First-principles data

Within HSE06, interstitial In in 3C-SiC [F-43m] (in the lowest form on its migration path) (remark: not checked against measurements) is found to have a lowest principal value of the elastic dipole tensor for q = +3, E_F = E_VBM (positive = expansive) of 21.5 eV, a middle of the three eigenvalues of the elastic dipole P, charge state q = +3, Fermi level pinned at the VBM, P > 0 for expansion of 27.7 eV and a highest principal component of the elastic dipole tensor, P_max (charge state +3, Fermi level at the valence band maximum, positive for expansion of the host) of 29.5 eV.
A pair made of an oxygen-site vacancy and an oxygen-site vacancy in polar orthorhombic HfO2 [Pca2_1, no. 29] (lowest-energy structure taken separately for each charge) was studied in r2SCAN (remark: not checked against measurements), where its lowest principal value of the elastic dipole tensor for q = -2, E_F = E_VBM (positive = expansive) equals -9.8 eV, its middle of the three eigenvalues of the elastic dipole P, charge state q = -2, Fermi level pinned at the VBM, P > 0 for expansion equals 4.0 eV and its highest principal component of the elastic dipole tensor, P_max (charge state -2, Fermi level at the valence band maximum, positive for expansion of the host) equals 5.7 eV.